DFT results

When YScO3 (amorphous) is measured, the band gap is 6.0 eV (film). HSE06 predicts that the Sc_{i}^{0} defect in YScO3 (space group R-3) (periodic cell with 40 atoms) has a calculated widest gap near the Fermi level of 4.872 eV and a calculated gap between filled and empty levels of 0.000 eV.